Calculated properties

| crystal | space group | case | theory | average volume per atom [A^3/atom] |
|---|---|---|---|---|
| CuNi | P6̄m2, hexagonal | - | MACE-MPA-0 (machine-learned potential) | 11.4 |
| Al₂GaIn₃Sb₆ | Cm, monoclinic | -0.8% biaxial strain in the (100) plane | PET-OMAD-S+D3(BJ) (machine-learned potential) | 30.2 |
| Au₃Sn | P6̄m2, hexagonal | at 7.5 GPa | DFT-LDA | 17.6 |
| Co₆Ge₅VZr | P6̄m2, hexagonal | - | DFT (PBEsol) | 12.7 |